First-principles data

SiF overlayer on Rh(100), cell cross-section 1.16 nm^2; RPBE//rev-vdW-DF2; mean formation energy per adsorbate at 0.9 per nm², referenced to HF(g), SiH$_4$(g) and H$_2$(g) -3.28 eV; mean formation energy per adsorbate at 5.2 per nm², referenced to HF(g), SiH$_4$(g) and H$_2$(g) -3.32 eV; mean formation energy per adsorbate at 7.7 per nm², referenced to HF(g), SiH$_4$(g) and H$_2$(g) -3.24 eV; mean formation energy per adsorbate at 10.3 per nm², referenced to HF(g), SiH$_4$(g) and H$_2$(g) -2.98 eV; mean formation energy per adsorbate at 11.2 per nm², referenced to HF(g), SiH$_4$(g) and H$_2$(g) -2.83 eV; mean formation energy per adsorbate at 12.0 per nm², referenced to HF(g), SiH$_4$(g) and H$_2$(g) -2.67 eV
GaN, (Al$_{Ga}$–N$_{i}$) defect complex, charge +2, C1 symmetry, local vibrational mode: the 5th highest of 8, in a phonon gap; r2SCAN meta-GGA; squared amplitude of the normalized mass-weighted eigenvector on a N atom close to the defect 0.26; mode kinetic energy fraction on the defect Al 0.20; mode kinetic energy fraction on the defect N 0.19; modal KE fraction (N neighbor, 1.18 Å from defect N) 0.17; angle between the c axis and the displacement of the defect Al atom 8 degrees